First-principles data

Task: estimate the transition-state theory on r2SCAN+rVV10 (no better than guessing on published processes) result for the initial uptake of WCl5 with no inhibitor on clean Cu(111) vs. amorphous SiO2 with 4.1 OH/nm² (precursor partial pressure 10 Pa) (remark: this method missed its lab check on sticking probabilities; first steps on ideal surfaces, not a film's selectivity; one patch of a glass that a learned potential made; the slab has a lower form; this approach missed its lab check on selectivity; uptake on Cu(111) may be too high).
Answer: log10 of the uptake rate on Cu(111) over that on SiO2 (250 °C) 0.1, log10 of the uptake rate on Cu(111) over that on SiO2 (400 °C) 0.7 and log10 of the uptake rate on Cu(111) over that on SiO2 (550 °C) 1.1